Relaxed structures from a DFT study of Cu on Si's site at the Si core of the Frank partial of vacancy type in SiC (P63mc)

They can include metastable forms and reference structures, such as a clean host or a free molecule. Learned potentials proposed many of the starting structures, and made any amorphous part.

The defect in the perfect supercell (C384CuSi383, charge -2, net moment 1 μB), relaxed in r2SCAN:
768
Lattice="15.992 -20.1532 0 15.992 20.1532 0 0 0 12.3107" pbc="T T T"
Cu 15.988 -20.093 0.012
Si 17.742 -17.634 0
C 17.792 -15.715 -0.001
C 10.659 -13.225 -0.001
C 21.323 -13.227 0
Si 14.217 -12.599 -0.001
Si 19.543 -12.597 0
C 8.883 -10.701 0
C 14.215 -10.698 -0.001
C 19.547 -10.699 0
Si 10.661 -10.077 0
Si 15.992 -10.079 -0.001
Si 21.322 -10.078 0
C 10.661 -8.188 0
C 15.992 -8.187 0
C 21.323 -8.188 0
Si 7.107 -7.558 0
Si 12.438 -7.558 0
Si 17.769 -7.559 0
Si 23.101 -7.557 0
C 7.111 -5.666 0
C 12.439 -5.663 0
C 17.769 -5.662 0
C 23.1 -5.663 0
Si 5.33 -5.039 0.001
Si 10.661 -5.04 0
Si 15.993 -5.04 0
Si 21.325 -5.039 0
Si 26.659 -5.034 0
C 5.337 -3.155 0.001
C 10.664 -3.151 0
C 15.992 -3.151 0
C 21.322 -3.151 0
C 26.655 -3.15 0
Si 3.55 -2.522 0.003
Si 8.884 -2.52 0.001
Si 14.216 -2.52 0
Si 19.547 -2.52 0
Si 24.883 -2.517 0
C 3.566 -0.631 0.004
C 8.889 -0.625 0.001
C 14.216 -0.625 0
C 19.544 -0.625 0
C 24.87 -0.624 -0.001
Si 5.325 -0.005 0.002
Si 10.661 -0.002 0
Si 15.992 -0.002 0
Si 21.323 -0.002 0
C 5.333 1.887 0.001
C 10.663 1.887 0
C 15.992 1.887 0
C 21.321 1.887 0
C 26.651 1.888 -0.001
Si 7.102 2.516 0.001
Si 12.437 2.518 0
Si 17.769 2.518 0
Si 23.102 2.517 -0.001
C 7.109 4.413 0
C 12.439 4.412 0
C 17.769 4.412 0
C 23.099 4.413 -0.001
Si 5.327 5.033 0
Si 10.66 5.036 0
Si 15.992 5.036 0
Si 21.325 5.036 0
Si 26.659 5.035 -0.001
C 10.661 6.924 0
C 15.992 6.923 0
C 21.322 6.924 0
Si 8.883 7.556 0
Si 14.215 7.556 0
Si 19.546 7.556 0
Si 24.878 7.556 0
C 14.215 9.448 0
C 19.546 9.448 0
C 8.884 9.45 0
Si 10.661 10.075 0
Si 15.992 10.075 0
Si 21.323 10.074 0
C 10.661 11.962 0
C 15.992 11.957 0.001
C 21.324 11.959 0
Si 12.439 12.597 0
Si 17.768 12.596 0.001
C 12.438 14.485 0.001
C 17.769 14.481 0.001
Si 15.99 15.123 0.002
C 15.988 16.994 0.005
Si 14.207 17.663 0.001
Si 15.111 -17.631 1.511
Si 13.329 -15.113 1.54
Si 18.658 -15.113 1.534
C 13.322 -13.219 1.538
C 18.66 -13.219 1.542
Si 11.55 -12.595 1.537
Si 16.879 -12.599 1.536
C 11.548 -10.698 1.538
C 16.881 -10.699 1.538
C 22.211 -10.701 1.539
Si 7.996 -10.079 1.539
Si 13.327 -10.079 1.538
Si 18.657 -10.079 1.539
C 7.997 -8.19 1.539
C 13.327 -8.188 1.539
C 18.658 -8.188 1.539
C 23.988 -8.19 1.539
Si 9.773 -7.558 1.539
Si 15.104 -7.559 1.538
Si 20.435 -7.558 1.539
Si 25.767 -7.557 1.539
C 9.775 -5.663 1.539
C 15.104 -5.662 1.539
C 20.434 -5.663 1.539
C 25.765 -5.664 1.539
Si 7.996 -5.039 1.539
Si 13.327 -5.04 1.539
Si 18.659 -5.04 1.538
Si 23.992 -5.038 1.539
C 2.677 -3.171 1.538
C 8 -3.152 1.54
C 13.328 -3.151 1.539
C 18.657 -3.151 1.538
C 23.988 -3.151 1.538
C 29.316 -3.167 1.546
Si 6.218 -2.519 1.54
Si 11.55 -2.52 1.539
Si 16.881 -2.52 1.539
Si 22.214 -2.519 1.538
Si 27.551 -2.511 1.54
C 6.227 -0.626 1.541
C 11.552 -0.625 1.539
C 16.88 -0.625 1.539
C 22.207 -0.625 1.539
Si 2.647 -0.014 1.54
Si 7.995 -0.002 1.54
Si 13.326 -0.002 1.539
Si 18.658 -0.002 1.538
Si 23.989 -0.003 1.539
Si 29.325 -0.014 1.509
C 2.666 1.888 1.537
C 7.999 1.887 1.539
C 13.328 1.887 1.539
C 18.657 1.887 1.539
C 23.986 1.887 1.539
C 29.315 1.889 1.536
Si 4.43 2.512 1.538
Si 9.771 2.517 1.539
Si 15.103 2.518 1.539
Si 20.435 2.517 1.538
Si 25.77 2.515 1.537
C 4.446 4.414 1.54
C 9.774 4.412 1.539
C 15.104 4.412 1.539
C 20.434 4.412 1.538
C 25.764 4.414 1.538
Si 7.994 5.035 1.539
Si 13.326 5.036 1.539
Si 18.658 5.036 1.539
Si 23.991 5.035 1.538
C 7.996 6.925 1.539
C 13.326 6.923 1.539
C 18.657 6.923 1.539
C 23.987 6.925 1.538
Si 6.217 7.555 1.539
Si 11.549 7.556 1.539
Si 16.881 7.556 1.539
Si 22.212 7.555 1.539
C 11.549 9.449 1.539
C 16.881 9.448 1.539
C 22.211 9.45 1.539
Si 7.996 10.075 1.539
Si 13.326 10.075 1.539
Si 18.657 10.075 1.539
C 13.326 11.959 1.54
C 18.658 11.959 1.54
Si 15.104 12.596 1.539
Si 20.435 12.593 1.539
C 15.103 14.481 1.54
C 20.44 14.481 1.54
Si 13.329 15.117 1.542
Si 18.66 15.113 1.537
Si 16.888 17.646 1.542
C 15.093 -15.716 1.553
C 0.968 -0.69 1.629
C 27.517 -0.622 1.555
Si 0.012 -0.015 3.044
C 15.99 -18.266 3.069
Si 17.762 -17.642 3.066
C 17.768 -15.737 3.075
Si 15.987 -15.115 3.075
C 10.66 -13.226 3.077
C 15.994 -13.219 3.08
C 21.324 -13.227 3.078
Si 14.216 -12.597 3.076
Si 19.544 -12.596 3.078
C 8.884 -10.702 3.078
C 14.215 -10.699 3.078
C 19.547 -10.698 3.079
Si 10.662 -10.078 3.077
Si 15.993 -10.079 3.077
Si 21.323 -10.078 3.078
C 10.662 -8.188 3.078
C 15.992 -8.188 3.077
C 21.323 -8.188 3.078
Si 7.107 -7.558 3.078
Si 12.438 -7.558 3.078
Si 17.769 -7.559 3.077
Si 23.101 -7.557 3.077
C 7.11 -5.665 3.079
C 12.439 -5.663 3.078
C 17.769 -5.662 3.077
C 23.099 -5.663 3.077
Si 5.329 -5.038 3.077
Si 10.661 -5.04 3.078
Si 15.993 -5.04 3.077
Si 21.325 -5.039 3.077
Si 26.656 -5.037 3.078
C 5.335 -3.153 3.079
C 10.664 -3.151 3.078
C 15.992 -3.151 3.078
C 21.322 -3.151 3.077
C 26.651 -3.153 3.079
Si 3.551 -2.513 3.072
Si 8.884 -2.52 3.079
Si 14.216 -2.52 3.078
Si 19.547 -2.52 3.077
Si 24.879 -2.518 3.078
C 3.582 -0.623 3.087
C 8.889 -0.625 3.079
C 14.216 -0.625 3.078
C 19.544 -0.625 3.078
C 24.865 -0.625 3.083
C 30.204 -0.629 3.072
Si 5.336 -0.003 3.083
Si 10.661 -0.002 3.078
Si 15.992 -0.002 3.077
Si 21.323 -0.002 3.077
Si 26.648 -0.002 3.079
C 5.335 1.889 3.078
C 10.663 1.887 3.078
C 15.992 1.887 3.078
C 21.321 1.887 3.077
C 26.649 1.889 3.079
Si 7.104 2.517 3.078
Si 12.438 2.518 3.078
Si 17.769 2.518 3.077
Si 23.102 2.517 3.077
Si 28.437 2.512 3.068
C 7.11 4.414 3.079
C 12.439 4.412 3.078
C 17.768 4.412 3.077
C 23.098 4.413 3.077
C 28.426 4.415 3.078
Si 5.328 5.033 3.077
Si 10.66 5.036 3.078
Si 15.992 5.036 3.078
Si 21.324 5.036 3.077
Si 26.656 5.034 3.077
C 10.662 6.924 3.078
C 15.992 6.923 3.078
C 21.322 6.924 3.078
Si 8.883 7.556 3.078
Si 14.215 7.556 3.078
Si 19.546 7.556 3.078
Si 24.878 7.555 3.077
C 14.215 9.448 3.078
C 19.546 9.449 3.078
C 8.884 9.45 3.078
Si 10.661 10.075 3.078
Si 15.992 10.075 3.078
Si 21.323 10.075 3.078
C 10.661 11.961 3.078
C 15.992 11.959 3.079
C 21.324 11.961 3.079
Si 12.439 12.595 3.079
Si 17.769 12.596 3.078
C 12.436 14.482 3.081
C 17.77 14.484 3.078
Si 15.989 15.115 3.078
C 15.988 16.986 3.082
Si 14.218 17.633 3.071
Si 15.109 -17.643 4.605
C 15.103 -15.74 4.616
Si 13.328 -15.122 4.614
Si 18.652 -15.121 4.613
C 13.327 -13.226 4.615
C 18.658 -13.226 4.617
Si 11.552 -12.599 4.615
Si 16.881 -12.596 4.616
C 11.55 -10.701 4.616
C 16.882 -10.698 4.617
C 22.212 -10.702 4.617
Si 7.996 -10.078 4.617
Si 13.328 -10.079 4.616
Si 18.658 -10.078 4.617
C 7.996 -8.19 4.617
C 13.327 -8.188 4.616
C 18.658 -8.187 4.617
C 23.988 -8.19 4.617
Si 9.773 -7.558 4.617
Si 15.104 -7.558 4.616
Si 20.435 -7.558 4.616
Si 25.766 -7.557 4.617
C 9.774 -5.663 4.617
C 15.104 -5.662 4.616
C 20.434 -5.663 4.616
C 25.764 -5.665 4.617
Si 7.995 -5.039 4.617
Si 13.327 -5.04 4.617
Si 18.658 -5.04 4.616
Si 23.99 -5.039 4.617
C 2.665 -3.151 4.616
C 7.999 -3.152 4.618
C 13.328 -3.151 4.617
C 18.657 -3.151 4.616
C 23.985 -3.152 4.617
C 29.317 -3.153 4.618
Si 6.218 -2.518 4.617
Si 11.55 -2.52 4.617
Si 16.881 -2.52 4.616
Si 22.212 -2.52 4.617
Si 27.545 -2.518 4.615
C 0.884 -0.623 4.626
C 6.231 -0.625 4.623
C 11.553 -0.625 4.617
C 16.88 -0.625 4.616
C 22.205 -0.625 4.618
C 27.538 -0.625 4.617
Si 2.663 -0.007 4.611
Si 7.998 -0.002 4.62
Si 13.327 -0.002 4.617
Si 18.657 -0.002 4.616
Si 23.985 -0.002 4.617
Si 29.326 -0.006 4.606
C 2.664 1.887 4.615
C 7.999 1.887 4.617
C 13.328 1.887 4.617
C 18.656 1.887 4.616
C 23.985 1.888 4.617
C 29.317 1.887 4.614
Si 4.436 2.514 4.615
Si 9.772 2.518 4.617
Si 15.104 2.518 4.616
Si 20.435 2.518 4.616
Si 25.768 2.517 4.615
C 4.442 4.413 4.616
C 9.774 4.413 4.617
C 15.104 4.412 4.617
C 20.433 4.412 4.616
C 25.762 4.414 4.616
Si 7.994 5.035 4.617
Si 13.326 5.036 4.617
Si 18.658 5.036 4.616
Si 23.989 5.035 4.616
C 7.997 6.925 4.617
C 13.327 6.924 4.617
C 18.657 6.924 4.617
C 23.987 6.926 4.616
Si 6.218 7.555 4.616
Si 11.549 7.556 4.617
Si 16.881 7.556 4.617
Si 22.212 7.556 4.617
C 11.55 9.449 4.617
C 16.881 9.448 4.617
C 22.211 9.45 4.617
Si 7.996 10.075 4.617
Si 13.327 10.075 4.617
Si 18.657 10.076 4.617
C 13.326 11.959 4.617
C 18.658 11.961 4.617
Si 15.104 12.595 4.618
Si 20.433 12.597 4.617
C 15.102 14.482 4.62
C 20.435 14.489 4.617
Si 13.328 15.116 4.617
Si 18.654 15.119 4.615
Si 16.875 17.639 4.611
C 15.989 -18.264 6.154
Si 17.766 -17.641 6.155
C 17.769 -15.74 6.155
Si 15.99 -15.122 6.153
C 10.661 -13.227 6.154
C 15.993 -13.225 6.154
C 21.324 -13.228 6.155
Si 14.216 -12.599 6.154
Si 19.544 -12.599 6.155
C 8.884 -10.702 6.155
C 14.216 -10.7 6.155
C 19.547 -10.701 6.155
Si 10.662 -10.079 6.155
Si 15.993 -10.078 6.155
Si 21.323 -10.079 6.155
C 10.662 -8.189 6.155
C 15.992 -8.187 6.155
C 21.323 -8.189 6.155
Si 7.107 -7.557 6.156
Si 12.438 -7.558 6.155
Si 17.769 -7.558 6.155
Si 23.1 -7.558 6.155
C 7.108 -5.664 6.156
C 12.439 -5.663 6.155
C 17.769 -5.662 6.155
C 23.099 -5.664 6.155
Si 5.328 -5.037 6.156
Si 10.662 -5.04 6.155
Si 15.993 -5.04 6.155
Si 21.324 -5.04 6.155
Si 26.655 -5.038 6.155
C 5.331 -3.151 6.156
C 10.664 -3.151 6.156
C 15.993 -3.151 6.155
C 21.321 -3.151 6.155
C 26.651 -3.152 6.155
Si 3.548 -2.516 6.157
Si 8.885 -2.52 6.156
Si 14.216 -2.52 6.155
Si 19.546 -2.52 6.155
Si 24.878 -2.519 6.155
C 3.555 -0.624 6.159
C 8.892 -0.625 6.157
C 14.216 -0.625 6.155
C 19.542 -0.625 6.155
C 24.872 -0.625 6.154
C 30.203 -0.625 6.155
Si 0.001 -0.003 6.158
Si 5.328 -0.004 6.157
Si 10.663 -0.002 6.156
Si 15.992 -0.002 6.155
Si 21.32 -0.002 6.155
Si 26.657 -0.003 6.154
C 5.331 1.887 6.156
C 10.664 1.887 6.156
C 15.992 1.887 6.155
C 21.32 1.887 6.155
C 26.651 1.888 6.154
Si 7.104 2.516 6.156
Si 12.438 2.518 6.156
Si 17.769 2.518 6.155
Si 23.1 2.518 6.154
Si 28.436 2.513 6.153
C 7.108 4.413 6.155
C 12.439 4.412 6.155
C 17.769 4.412 6.155
C 23.097 4.414 6.154
C 28.428 4.413 6.154
Si 5.326 5.033 6.155
Si 10.661 5.036 6.155
Si 15.992 5.036 6.155
Si 21.323 5.036 6.155
Si 26.655 5.034 6.154
C 10.662 6.924 6.155
C 15.992 6.923 6.155
C 21.322 6.925 6.155
Si 8.884 7.556 6.155
Si 14.215 7.556 6.155
Si 19.546 7.556 6.155
Si 24.878 7.555 6.155
C 14.215 9.448 6.156
C 19.546 9.449 6.156
C 8.885 9.45 6.155
Si 10.662 10.075 6.155
Si 15.992 10.075 6.156
Si 21.322 10.076 6.155
C 10.661 11.962 6.155
C 15.993 11.959 6.156
C 21.323 11.963 6.156
Si 12.439 12.596 6.156
Si 17.768 12.598 6.156
C 12.437 14.487 6.156
C 17.769 14.489 6.156
Si 15.99 15.118 6.157
C 15.992 17.001 6.158
Si 14.215 17.636 6.156
Si 15.107 -17.64 7.7
C 15.102 -15.737 7.69
Si 13.327 -15.121 7.693
Si 18.652 -15.121 7.697
C 13.326 -13.226 7.693
C 18.658 -13.226 7.693
Si 11.551 -12.598 7.694
Si 16.881 -12.596 7.692
C 11.55 -10.7 7.694
C 16.882 -10.697 7.692
C 22.212 -10.702 7.694
Si 7.996 -10.078 7.694
Si 13.328 -10.079 7.694
Si 18.658 -10.078 7.693
C 7.996 -8.19 7.694
C 13.327 -8.188 7.694
C 18.658 -8.187 7.693
C 23.988 -8.19 7.694
Si 9.773 -7.558 7.694
Si 15.104 -7.558 7.694
Si 20.435 -7.558 7.694
Si 25.766 -7.557 7.694
C 9.774 -5.663 7.694
C 15.104 -5.662 7.694
C 20.434 -5.663 7.694
C 25.764 -5.665 7.694
Si 7.995 -5.039 7.695
Si 13.327 -5.04 7.694
Si 18.658 -5.04 7.694
Si 23.99 -5.039 7.694
C 2.665 -3.15 7.698
C 7.998 -3.151 7.695
C 13.328 -3.151 7.694
C 18.657 -3.151 7.694
C 23.985 -3.152 7.693
C 29.317 -3.153 7.694
Si 6.217 -2.519 7.696
Si 11.55 -2.52 7.695
Si 16.881 -2.52 7.694
Si 22.212 -2.52 7.693
Si 27.544 -2.518 7.695
C 0.883 -0.622 7.696
C 6.228 -0.625 7.693
C 11.553 -0.625 7.695
C 16.88 -0.625 7.694
C 22.205 -0.625 7.692
C 27.537 -0.625 7.692
Si 2.66 -0.005 7.704
Si 7.997 -0.002 7.694
Si 13.327 -0.002 7.695
Si 18.657 -0.002 7.694
Si 23.985 -0.002 7.691
Si 29.323 -0.004 7.702
C 2.664 1.888 7.697
C 7.999 1.887 7.694
C 13.328 1.887 7.694
C 18.656 1.887 7.694
C 23.984 1.888 7.692
C 29.316 1.888 7.694
Si 4.436 2.514 7.697
Si 9.772 2.517 7.694
Si 15.104 2.518 7.694
Si 20.435 2.518 7.694
Si 25.767 2.517 7.693
C 4.442 4.413 7.694
C 9.774 4.412 7.694
C 15.104 4.412 7.694
C 20.433 4.412 7.694
C 25.761 4.415 7.692
Si 7.994 5.035 7.694
Si 13.326 5.036 7.694
Si 18.658 5.036 7.694
Si 23.989 5.036 7.693
C 7.997 6.925 7.694
C 13.327 6.924 7.694
C 18.657 6.924 7.694
C 23.987 6.926 7.693
Si 6.218 7.555 7.694
Si 11.549 7.556 7.694
Si 16.881 7.556 7.694
Si 22.212 7.556 7.694
C 11.55 9.449 7.694
C 16.881 9.448 7.695
C 22.211 9.45 7.694
Si 7.996 10.075 7.694
Si 13.327 10.075 7.694
Si 18.657 10.076 7.694
C 13.327 11.959 7.694
C 18.658 11.961 7.695
Si 15.104 12.596 7.695
Si 20.433 12.597 7.695
C 15.102 14.484 7.694
C 20.434 14.489 7.695
Si 13.327 15.117 7.695
Si 18.654 15.119 7.697
Si 16.874 17.64 7.703
C 15.987 -18.26 9.236
Si 17.761 -17.64 9.243
C 17.767 -15.735 9.235
Si 15.986 -15.112 9.232
C 10.659 -13.226 9.232
C 15.994 -13.217 9.228
C 21.324 -13.227 9.232
Si 14.216 -12.596 9.233
Si 19.544 -12.596 9.232
C 8.884 -10.701 9.232
C 14.215 -10.698 9.232
C 19.547 -10.698 9.231
Si 10.661 -10.078 9.232
Si 15.993 -10.079 9.232
Si 21.323 -10.078 9.232
C 10.661 -8.188 9.232
C 15.992 -8.187 9.232
C 21.323 -8.188 9.233
Si 7.107 -7.558 9.233
Si 12.438 -7.558 9.233
Si 17.769 -7.558 9.233
Si 23.101 -7.557 9.233
C 7.109 -5.664 9.233
C 12.439 -5.663 9.233
C 17.769 -5.662 9.233
C 23.099 -5.663 9.233
Si 5.329 -5.038 9.235
Si 10.661 -5.04 9.233
Si 15.993 -5.04 9.233
Si 21.325 -5.039 9.233
Si 26.656 -5.037 9.233
C 5.333 -3.153 9.234
C 10.664 -3.151 9.233
C 15.993 -3.151 9.233
C 21.322 -3.151 9.233
C 26.651 -3.152 9.232
Si 3.549 -2.514 9.241
Si 8.884 -2.52 9.234
Si 14.216 -2.52 9.233
Si 19.547 -2.52 9.233
Si 24.879 -2.518 9.232
C 3.573 -0.623 9.233
C 8.889 -0.625 9.234
C 14.216 -0.625 9.233
C 19.544 -0.625 9.233
C 24.863 -0.625 9.226
C 30.2 -0.627 9.237
Si 5.332 -0.002 9.233
Si 10.661 -0.002 9.233
Si 15.992 -0.002 9.233
Si 21.323 -0.002 9.232
Si 26.646 -0.002 9.229
C 5.334 1.888 9.234
C 10.663 1.887 9.233
C 15.992 1.887 9.233
C 21.321 1.887 9.232
C 26.647 1.89 9.228
Si 7.104 2.517 9.234
Si 12.438 2.518 9.233
Si 17.769 2.518 9.233
Si 23.102 2.517 9.232
Si 28.435 2.514 9.239
C 7.11 4.413 9.232
C 12.439 4.412 9.233
C 17.769 4.412 9.233
C 23.098 4.413 9.232
C 28.425 4.416 9.229
Si 5.328 5.034 9.234
Si 10.66 5.036 9.233
Si 15.992 5.036 9.233
Si 21.324 5.036 9.233
Si 26.655 5.034 9.231
C 10.662 6.924 9.233
C 15.992 6.923 9.233
C 21.322 6.924 9.233
Si 8.883 7.556 9.233
Si 14.215 7.556 9.233
Si 19.546 7.556 9.233
Si 24.878 7.556 9.232
C 14.215 9.448 9.233
C 19.546 9.449 9.233
C 8.884 9.45 9.233
Si 10.661 10.075 9.233
Si 15.992 10.076 9.233
Si 21.323 10.075 9.233
C 10.661 11.961 9.233
C 15.992 11.959 9.233
C 21.323 11.961 9.233
Si 12.439 12.595 9.233
Si 17.768 12.597 9.234
C 12.436 14.483 9.231
C 17.769 14.485 9.234
Si 15.989 15.117 9.236
C 15.989 16.991 9.235
Si 14.217 17.636 9.241
Si 0 -0.003 9.268
C 15.089 -15.71 10.75
C 0.952 -0.672 10.699
Si 15.107 -17.626 10.791
Si 13.328 -15.111 10.766
Si 18.658 -15.113 10.776
C 13.321 -13.217 10.77
C 18.66 -13.218 10.767
Si 11.549 -12.594 10.772
Si 16.879 -12.599 10.772
C 11.548 -10.697 10.771
C 16.881 -10.698 10.771
C 22.211 -10.701 10.771
Si 7.996 -10.078 10.771
Si 13.327 -10.079 10.772
Si 18.657 -10.079 10.771
C 7.997 -8.19 10.772
C 13.327 -8.187 10.771
C 18.658 -8.188 10.771
C 23.988 -8.19 10.772
Si 9.773 -7.558 10.772
Si 15.104 -7.559 10.772
Si 20.435 -7.558 10.772
Si 25.767 -7.557 10.772
C 9.774 -5.663 10.772
C 15.104 -5.662 10.772
C 20.434 -5.663 10.772
C 25.765 -5.664 10.772
Si 7.995 -5.039 10.772
Si 13.327 -5.04 10.772
Si 18.659 -5.04 10.772
Si 23.991 -5.038 10.772
C 2.673 -3.167 10.776
C 7.999 -3.152 10.772
C 13.328 -3.151 10.772
C 18.657 -3.151 10.772
C 23.987 -3.151 10.771
C 29.316 -3.166 10.766
Si 6.218 -2.519 10.774
Si 11.55 -2.52 10.772
Si 16.881 -2.52 10.772
Si 22.214 -2.519 10.772
Si 27.55 -2.51 10.77
C 6.226 -0.626 10.773
C 11.552 -0.625 10.772
C 16.88 -0.625 10.772
C 22.207 -0.625 10.771
C 27.514 -0.62 10.752
Si 2.651 -0.005 10.785
Si 7.995 -0.002 10.773
Si 13.327 -0.002 10.772
Si 18.658 -0.002 10.772
Si 23.989 -0.003 10.771
Si 29.322 -0.011 10.8
C 2.667 1.891 10.774
C 7.998 1.887 10.772
C 13.328 1.887 10.772
C 18.657 1.887 10.772
C 23.986 1.887 10.771
C 29.312 1.892 10.769
Si 4.432 2.514 10.774
Si 9.771 2.517 10.772
Si 15.103 2.518 10.772
Si 20.436 2.517 10.771
Si 25.77 2.515 10.771
C 4.447 4.415 10.77
C 9.774 4.413 10.772
C 15.104 4.412 10.772
C 20.434 4.412 10.771
C 25.763 4.414 10.771
Si 7.994 5.035 10.772
Si 13.326 5.036 10.772
Si 18.658 5.036 10.772
Si 23.991 5.035 10.771
C 7.996 6.925 10.772
C 13.326 6.923 10.772
C 18.657 6.923 10.772
C 23.987 6.926 10.771
Si 6.217 7.555 10.772
Si 11.549 7.556 10.772
Si 16.881 7.556 10.772
Si 22.212 7.555 10.771
C 11.55 9.449 10.772
C 16.881 9.448 10.772
C 22.211 9.45 10.771
Si 7.996 10.075 10.772
Si 13.327 10.076 10.772
Si 18.657 10.075 10.772
C 13.326 11.959 10.772
C 18.658 11.959 10.772
Si 15.104 12.596 10.773
Si 20.434 12.594 10.773
C 15.103 14.481 10.773
C 20.438 14.483 10.773
Si 13.328 15.117 10.77
Si 18.658 15.114 10.776
Si 16.882 17.643 10.782
C 15.99 -18.09 12.298
Si 15.992 -15.139 12.307
C 15.992 -13.227 12.309
C 30.068 -0.678 12.305
Si 26.659 -0.006 12.309
Si 28.44 2.514 12.308
C 28.43 4.419 12.309
